Computed values

- PbZrW2S6 (No. 176), (0001)-oriented surface: r2SCAN ionization potential 3.3 eV
- PbTi(BO3)2 (R-3), (0001) surface: r²SCAN+rVV10 ionization potential 5.3 eV
- Cs2SnO2 (No. 2), (001)-oriented surface: r²SCAN+rVV10 ionization potential 3.2 eV
- BaCuAs (No. 194), (10-12)-oriented surface: r2SCAN ionization potential 2.9 eV
- Nd2MgN2Se (No. 194), (10-12)-oriented surface: r2SCAN (remark: 4f levels left out) ionization potential 3.9 eV
- K2BeO2 (No. 14), (001)-oriented surface: r2SCAN ionization potential 1.9 eV
- CdI2-type hafnium disulfide, (0001)-oriented surface: r²SCAN+rVV10 ionization potential 6.7 eV
- ordered Zr0.5Ti0.5NBr (No. 13), (010)-oriented surface: r²SCAN+rVV10 ionization potential 6.7 eV